| Compound | Case | Method | Remark | Result |
|---|---|---|---|---|
| one Cl atom on free-standing pristine monolayer 1H-WS2 | where it lands | r2SCAN+rVV10 | within the noise | harmonic wavenumber of the guest with the sheet held still (2nd highest mode) 36 cm-1; harmonic wavenumber of the guest with the sheet held still (3rd highest mode) 28 cm-1 |
| one Cl2 molecule on a defect-free, unsupported hexagonal SiO2 bilayer membrane | transition-state structure for through-plane transport | r2SCAN+rVV10 | - | harmonic wavenumber of the guest with the sheet held still (highest mode) 546 cm-1; harmonic wavenumber of the guest with the sheet held still (2nd highest mode) 270 cm-1; harmonic wavenumber of the guest with the sheet held still (3rd highest mode) 265 cm-1; harmonic wavenumber of the guest with the sheet held still (4th highest mode) 166 cm-1; harmonic wavenumber of the guest with the sheet held still (5th highest mode) 161 cm-1 |
| one Ne atom on free-standing graphene with a six-atom hole (one ring) | transition-state structure for through-plane transport | r2SCAN+rVV10 | - | harmonic wavenumber of the guest with the sheet held still (highest mode) 124 cm-1 |
| single CH4 molecule on freestanding graphene with a pore formed by removing two fused rings (ten carbons) and capping each of the 8 edge atoms with one H | transition-state structure for through-plane transport | r2SCAN+rVV10 | - | harmonic wavenumber of the guest with the sheet held still (7th highest mode) 1330 cm-1; harmonic wavenumber of the guest with the sheet held still (8th highest mode) 1326 cm-1; harmonic wavenumber of the guest with the sheet held still (9th highest mode) 1305 cm-1; harmonic wavenumber of the guest with the sheet held still (10th highest mode) 295 cm-1; harmonic wavenumber of the guest with the sheet held still (11th highest mode) 238 cm-1; harmonic wavenumber of the guest with the sheet held still (12th highest mode) 187 cm-1 |
| unsupported single-layer h-BN containing one N monovacancy (V_N) with a single Br atom on it | the relaxed defect's two sides differ, and one is called the upper, where it lands from above | r2SCAN+rVV10 | - | harmonic wavenumber of the guest with the sheet held still (highest mode) 209 cm-1 |
| one O atom on free-standing pristine graphene | where it lands | r2SCAN+rVV10 | - | harmonic wavenumber of the guest with the sheet held still (highest mode) 707 cm-1; harmonic wavenumber of the guest with the sheet held still (2nd highest mode) 526 cm-1; harmonic wavenumber of the guest with the sheet held still (3rd highest mode) 411 cm-1 |
| one He atom on free-standing monolayer 1H-MoS2 with two S vacancies, one in each face and as close as they can be | transition-state structure for through-plane transport | r2SCAN+rVV10 | bonds of the sheet break open | harmonic wavenumber of the guest with the sheet held still (highest mode) 1053 cm-1; harmonic wavenumber of the guest with the sheet held still (2nd highest mode) 573 cm-1; imaginary wavenumber along the path with the sheet held still 215 cm-1 |
| one Ar atom on free-standing graphene with a six-atom hole (one ring) whose 6 rim atoms each carry one H | transition-state structure for through-plane transport | r2SCAN+rVV10 | - | harmonic wavenumber of the guest with the sheet held still (highest mode) 267 cm-1; harmonic wavenumber of the guest with the sheet held still (2nd highest mode) 243 cm-1; imaginary wavenumber along the path with the sheet held still 110 cm-1 |
| one Ne atom on free-standing monolayer h-BN with a triangular nine-atom hole (six B and three N) whose 9 rim atoms each carry one H | transition-state structure for through-plane transport | r2SCAN+rVV10 | within the noise | harmonic wavenumber of the guest with the sheet held still (2nd highest mode) 61 cm-1; real wavenumber along the path with the sheet held still 28 cm-1 |
| unsupported single-layer h-BN containing one B monovacancy (V_B) with a single N atom on it | transition-state structure for through-plane transport | r2SCAN+rVV10 | changing places with one of the sheet's atoms may be far easier | harmonic wavenumber of the guest with the sheet held still (highest mode) 1065 cm-1; harmonic wavenumber of the guest with the sheet held still (2nd highest mode) 1065 cm-1; harmonic wavenumber of the guest with the sheet held still (3rd highest mode, negative if imaginary) -526 cm-1 |
| one H2S molecule on free-standing monolayer h-BN with a four-atom hole (one N and its three neighbours) whose 6 rim atoms are replaced by O | at the transition state for passing through | r2SCAN+rVV10 | - | harmonic wavenumber of the guest with the sheet held still (7th highest mode) 206 cm-1; harmonic wavenumber of the guest with the sheet held still (8th highest mode) 173 cm-1; imaginary wavenumber along the path with the sheet held still 115 cm-1 |
| one He atom on free-standing monolayer 1H-WS2 with two S vacancies, one in each face and as close as they can be | transition-state structure for through-plane transport | r2SCAN+rVV10 | bonds of the sheet break open | harmonic wavenumber of the guest with the sheet held still (highest mode) 951 cm-1; harmonic wavenumber of the guest with the sheet held still (2nd highest mode) 689 cm-1 |